CCSD(T)//PBE0-D3(BJ) gives the gas-phase reaction ZrBr(NMe2)3 → ZrBr(NMe2)2 + NMe2 (remark: not checked against measurements) a bond dissociation enthalpy at 298 K of 385.3 kJ/mol.

r²SCAN-D4//PBE0-D3(BJ) predicts that the gas-phase reaction Rh(EtCp)(C2H4)2 → Rh(C2H4)2 + EtCp (remark: not checked against measurements) has a bond dissociation enthalpy at 298 K of 330.5 kJ/mol.

PBE0-D3(BJ) gives the gas-phase reaction SbMe2 → SbMe + Me a bond dissociation enthalpy at 298 K of 222.4 kJ/mol and a reaction entropy at 298 K and 1 bar of 137 J/(mol K).

PBE0-D3(BJ) predicts that the gas-phase reaction Ba(NEt2)2 → Ba(NEt2) + NEt2 (remark: not checked against measurements) has a bond dissociation enthalpy at 298 K of 253.5 kJ/mol and a reaction entropy at 298 K and 1 bar of 184 J/(mol K).

ωB97M-V//PBE0-D3(BJ) predicts that the gas-phase reaction Si(NH2)3(NMe2) → Si(NH2)3 + NMe2 (remark: not checked against measurements) has a bond dissociation enthalpy at 298 K of 421.5 kJ/mol, a Gibbs energy of reaction at 298 K and 1 bar of 360 kJ/mol, a Gibbs energy of reaction at 500 K and 1 bar of 318 kJ/mol and a Gibbs energy of reaction at 700 K and 1 bar of 277 kJ/mol.

PBE0-D3(BJ) gives the gas-phase reaction WF5(NH2) → WF5 + NH2 (remark: not checked against measurements) a bond dissociation enthalpy at 298 K of 326.3 kJ/mol and a reaction entropy at 298 K and 1 bar of 181 J/(mol K).

CCSD(T)//PBE0-D3(BJ) gives the gas-phase reaction SiCl3(dmp) → SiCl3 + dmp (dmp: 3-dimethylaminopropyl) (remark: not checked against measurements) a bond dissociation enthalpy at 298 K of 388.3 kJ/mol.

ωB97M(2)//PBE0-D3(BJ) predicts that the gas-phase reaction PMe2(hmds) → PMe2 + hmds (hmds: bis(trimethylsilyl)amido) (remark: not checked against measurements) has a bond dissociation enthalpy at 298 K of 348.8 kJ/mol.

ωB97M-V//PBE0-D3(BJ) predicts that the gas-phase reaction SbH2(SiH3) → SbH2 + SiH3 has a bond dissociation enthalpy at 298 K of 242.8 kJ/mol, a Gibbs energy of reaction at 298 K and 1 bar of 199 kJ/mol, a Gibbs energy of reaction at 500 K and 1 bar of 170 kJ/mol and a Gibbs energy of reaction at 700 K and 1 bar of 141 kJ/mol.

ωB97M-V//PBE0-D3(BJ) predicts that the gas-phase reaction Ir(acac)(C4H6) → Ir(acac) + butadiene (C4H6: butadiene, acac: acetylacetonato) (remark: not checked against measurements) has a bond dissociation enthalpy at 298 K of 399.7 kJ/mol, a Gibbs energy of reaction at 298 K and 1 bar of 342 kJ/mol, a Gibbs energy of reaction at 500 K and 1 bar of 301 kJ/mol and a Gibbs energy of reaction at 700 K and 1 bar of 261 kJ/mol.

r²SCAN-D4//PBE0-D3(BJ) gives the gas-phase reaction Ti(NiPr2)(OMe)3 → Ti(OMe)3 + NiPr2 (remark: not checked against measurements) a bond dissociation enthalpy at 298 K of 292.0 kJ/mol.

ωB97M-V//PBE0-D3(BJ) gives the gas-phase reaction TeMePh → TeMe + Ph (remark: not checked against measurements; spin-orbit coupling is treated only roughly) a bond dissociation enthalpy at 298 K of 259.5 kJ/mol, a Gibbs energy of reaction at 298 K and 1 bar of 211 kJ/mol, a Gibbs energy of reaction at 500 K and 1 bar of 177 kJ/mol and a Gibbs energy of reaction at 700 K and 1 bar of 143 kJ/mol.

CCSD(T)//PBE0-D3(BJ) gives the gas-phase reaction Nb(NtBu)Cl3 → Nb(NtBu)Cl2 + Cl (remark: not checked against measurements) a bond dissociation enthalpy at 298 K of 438.0 kJ/mol.

ωB97M-V//PBE0-D3(BJ) predicts that the gas-phase reaction Ni(CO)3(thf) → Ni(CO)2(thf) + CO (thf: tetrahydrofuran) (remark: this method missed its lab check) has a bond dissociation enthalpy at 298 K of 91.0 kJ/mol, a Gibbs energy of reaction at 298 K and 1 bar of 48 kJ/mol, a Gibbs energy of reaction at 500 K and 1 bar of 17 kJ/mol and a Gibbs energy of reaction at 700 K and 1 bar of -14 kJ/mol.

PBE0-D3(BJ) predicts that the gas-phase reaction SnCl2(OH)2 → SnCl(OH)2 + Cl has a bond dissociation enthalpy at 298 K of 351.9 kJ/mol and a reaction entropy at 298 K and 1 bar of 132 J/(mol K).

ωB97M(2)//PBE0-D3(BJ) gives the gas-phase reaction GeH2(PMe3) → GeH2 + PMe3 (remark: not checked against measurements) a bond dissociation enthalpy at 298 K of 142.1 kJ/mol.